Calculations on a single interstitial Zn atom in a-Si4O5N2 (charge +2, mean over cells' lowest sites) with DFT-r2SCAN (remark: this method missed its lab check; a learned potential made the glass) yield a d_min(Zn–X), X = any neighbouring atom of 1.85 Å.